Calculated properties

Crystal, System, Theory, Iridium–fluorine distance for the bond that the reaction cleaves [angstrom], MBO(Ir–F) for the bond broken during the reaction, Gallium–carbon distance for the bond that the reaction cleaves [angstrom], MBO(Ga–C) for the bond broken during the reaction, r_Ir–C (bond formed during the reaction) [angstrom], Ir–C Mayer BO (bond made in the reaction)
product-side complex on the gas-phase ligand-exchange pathway from IrF6 + Ga(CH3)3 to Ir(CH3)F5 + Ga(CH3)2F, quartet, ωB97X-D3(BJ), 4.04, 0.00, 4.82, 0.00, 2.02, 1.01